ZrTi2N (Cmmm), (041) surface by r²SCAN => surface energy 2.26 J/m²
Ti3Ge2N2 (P-3m1), (0001) surface by r²SCAN => surface energy 1.01 J/m²
Ti2MnCu2Zn2 (I4/mmm), (001) surface by r²SCAN => surface energy 1.21 J/m²
TaW4GeB2 (I4/mcm), (001) surface by r²SCAN => surface energy 2.68 J/m²